## Ba2 O6 Ti1 Zr1 in P4/mmm
r²SCAN results
mean atomic volume: 13.8 Å³/atom

## CdY₂S₄ thiospinel
SCAN results
electron effective mass: 0.26 m₀

## Hf1 Se2 Te2 Zr1 in Pm
r2SCAN+rVV10 results
DOS near E_F (about ±0.2 eV): 0.158 states/eV per atom

## silica in C222₁
LDA results
static dielectric constant: 4.0
experiment: SiO2 (amorphous, silica glass): static permittivity = 3.8 (298 K)